We ran rev-vdW-DF2//r2SCAN+rVV10 on the etch step (*O)3Si(OH) + HCl(g) → (*O)3SiCl + H2O(g) (HCl replacing OH) on α-quartz SiO2(10-10) with 7.6 vicinal silanols per nm² (1.31 nm² cell) (remark: r2SCAN+rVV10 missed its lab check on barriers) and found that its activation barrier relative to the adsorbed reactants is 1.34 eV, its TS energy relative to isolated reactants is 0.96 eV and its reverse activation energy relative to the adsorbed products is 0.98 eV.

When the reaction Si-H* + AlEt3 → Si-AlEt2* + C2H6 (ligand exchange on a hydrogen-ended surface) on Si(100)-(2×1), with one H on each dimer atom (1.18 nm² cell) is calculated with HSE06-D3(BJ)//r2SCAN+rVV10 (remark: not checked against measurements), the activation barrier relative to the adsorbed state is 0.83 eV, the E<sub>TS</sub> relative to separated reactants is -0.01 eV, the reverse activation energy from the adsorbed products is 1.38 eV and the E<sub>a</sub>,overall incl. desorption (largest energy increase from any state to a later one) is 0.83 eV.